Calculated properties

## ditungsten carbide (W₂C) (Pbcn, no. 60), C interstitial (Cᵢ)
r2SCAN results
binding energy of an extra carbon atom to the host lattice: -1.72 eV
partial atomic volume of a single added C atom: 4.8 Å^3
net cell magnetic moment change ΔM for one added C atom: 0.00 μB

## RaZrO₃ (Pm-3m, no. 221)
HSE06 results
computed bandgap energy: 4.69 eV

## Ti₁₅ReS₃₂ (Cm, no. 8), (001) surface plane
r2SCAN results
E_surf: 0.42 J/m^2

## Sr₃GeO₅ (I4cm, no. 108)
r2SCANh results
ΔH_f: -2.77 eV per atom

## Zr₃TiO₈ (I-42m, no. 121)
HSE06 results
computed direct gap E_g^dir: 5.20 eV
computed band gap in the presence of spin-orbit coupling: 5.13 eV

## Sc₂AgS (Cmcm, no. 63), (101) surface plane
r2SCAN results
E_surf: 0.93 J/m^2

## δ-Ce₁₁O₂₀
r2SCAN results
ΔH_f: -3.75 eV per atom

## magnesium bromide (MgBr₂) (R-3m, no. 166)
r2SCAN+rVV10 results
area-normalized exfoliation energy: 11.5 meV/Å²
exfoliation energy without dispersion correction: 2.02 meV/Å²

## PtGaO₄ (I4₁md, no. 109)
r2SCAN results
computed bandgap energy: 0.00 eV

## K₂AsP₂ (Fmmm, no. 69)
HSE06 results
computed direct gap E_g^dir: 1.12 eV

## Sc₂SnO₂ (I4/mmm, no. 139)
r2SCAN results
bulk modulus B_0: 80 GPa

## Ba₃Ti₃O₆(BO₃)₂ (P-62m, no. 189)
HSE06 results
computed direct gap E_g^dir: 4.17 eV
mass density: 5.03 g/cm^3
E_hull (compound itself excluded from the hull): 21 meV atom⁻¹

## magnesium boron nitride (Mg₃BN₃) (P4/mmm, no. 123)
r2SCAN results
bulk modulus B_0: 124 GPa

## HfZrAu₂Ga₂ (P-6m2, no. 187), (20-23) surface plane
r2SCAN results
E_surf: 1.76 J/m^2

## chromium antimonate (CrSbO₄) (Cmmm, no. 65), face: (0 1 0), u: Cr 2.5
r2SCAN+U with 2.5 eV on Cr results
overpotential for water oxidation to O₂: 0.20 V
ΔG_O* − ΔG_OH*: 1.43 eV
OH* binding free energy ΔG_OH: 1.42 eV

## CaLaGa₃OS₆ (P2₁, no. 4), (10-2) surface plane
r2SCAN results
E_surf: 0.68 J/m^2

## Zn₄Si₂O₇(OH)₂·H₂O (Imm2, no. 44)
HSE06 results
computed bandgap energy: 5.25 eV

## Ti₂Ni₃Cu₃ (Pmm2, no. 25)
revTPSS results
volume: 11.8 A^3/atom

## Rb₂₄La₇TiSb₁₆O₄₈ (C2/m, no. 12)
r2SCAN results
remark: the magnetic order is undecided
magnetization M: 0.01 Bohr magnetons per atom

## BaDyCuTe3 (Cmcm)
HSE06 results
remark: 4f levels left out
computed bandgap energy: 1.13 eV

## BaMg4Ge3 (P4/mmm)
r2SCAN results
bulk modulus B_0: 52 GPa

## tin ditelluride (SnTe₂) (P-3m1, no. 164), (0001) surface plane
vdW-DF3-opt2 results
E_surf: 0.29 J/m^2

## ScHf₂N₂ (Immm, no. 71)
PBEsol results
mass density: 10.39 g/cm^3
E_hull (compound itself excluded from the hull): 83 meV atom⁻¹
D(E_F): 0.50 per eV per atom

## K₂Cu₅Te₅ (Cmcm, no. 63), (023) surface plane
r2SCAN results
E_surf: 0.23 J/m^2

## BiSbOS₂ (P4/nmm, no. 129)
r2SCAN+D4 results
mass density: 6.55 g/cm^3

## U₂NiC₃ (Pnma, no. 62)
r2SCAN results
computed bandgap energy: 0.00 eV

## YGa (Cmcm, no. 63)
PBEsol results
bulk modulus B_0: 73 GPa

## CaGe2O5 (P-1)
DD-RSH-CAM with spin-orbit coupling results
offset of the lowest direct gap above the band gap calculated with DD-RSH-CAM: 0.04 eV

## Hf₄MnBi₂ (I4/mcm, no. 140)
r2SCAN+rVV10 results
volume: 22.6 A^3/atom

## MgPtZn (Cmcm, no. 63), (041) surface plane
r2SCAN results
E_surf: 1.17 J/m^2

## ReAl₆ (Cmcm, no. 63)
r2SCAN results
v_F (rms): 5.62 10⁵ m/s

## Nb₈Rh (I4/mmm, no. 139)
r2SCAN results
computed bandgap energy: 0.00 eV